According to r2SCAN meta-GGA, Ta_Al in wurtzite AlN (P63mc) (defect charge +1, spin magnetic moment 1 μB) has a d_Ta–N (2 nearest N) of 1.97 Å, a Ta–N distance (3rd nearest N atom) of 2.03 Å and a Ta–N distance (4th nearest N atom) of 2.08 Å.
According to HSE06 hybrid DFT, interstitial O near the interfaces of HfO2 over SiO2 on Si(001) (0.6 Å into the Si from interface 1, the upper (001) face of Si against SiO2, bonded to 2 Si at charge 0, Fermi level at the VBM of Si, against O2 molecules) (remark: one site in one model; the defect moves or rebonds away from this site; not converged with the cell's size; not checked against measurements) has a ΔHf (q = 0) of -4.43 eV.
According to r2SCAN ΔSCF on r2SCAN+rVV10 geometries, a Cl atom (in C2H7Cl2HfN2; bonded to Hf; accepting an H bond from O; one of 2 alike) of the adsorbed product of the step O-HfCl3* + Me2NNH2 → O-HfCl2(NHNMe2)* + HCl (earlier: HfCl4 binds at O-H and loses Cl as HCl) on α-cristobalite SiO2(101) with 4.9 single silanols per nm² (coverage 0.61 per nm²) (remark: not checked against measurements; the product may have lower forms) has a Cl 2p3/2 binding energy shift relative to Cl bonded to Hf in gas-phase HfCl4 of -1.54 eV, an initial-state contribution to the Cl 2p3/2 core-level shift relative to Cl bonded to Hf in gas-phase HfCl4 of -0.92 eV and an electronic relaxation part of the chlorine 2p3/2 XPS shift, referenced to Cl attached to Hf in HfCl4 vapour of -0.62 eV.
At the harmonic transition-state theory on RPBE//rev-vdW-DF2 level, the reaction Rh(CH2CHCHCH2)(Cp)* + O* → Rh(cyclo[CCHCHCHCH])(CH2CHCHCH2)* + OH* on Rh(100) (remark: an adsorbate's ring lies on the surface, and has nearly left its metal; a lower path, on which other bonds change too, may exist) shows a lg(kf/s⁻¹) at 200 °C, site-normalised, unit coverages of -3.6, a lg(kf/s⁻¹) at 300 °C, site-normalised, unit coverages of -0.8, a lg(kf/s⁻¹) at 400 °C, site-normalised, unit coverages of 1.2 and a common logarithm of the rate constant of the back reaction in s⁻¹ per site, at 300 °C and unit coverages of -9.0.